- fluorite calcium fluoride, sodium-lanthanum pair (Na_Ca–La_Ca), charge 0, atom: Na with 8 F at 2.35 to 2.51 Å, part of the defect: PBEsol ΔSCF on r²SCAN geometries (remark: such values missed their lab check, which had only other elements) Na 1s core-level binding energy shift relative to substitutional Na on the Ca site in charge state -1 0.54 eV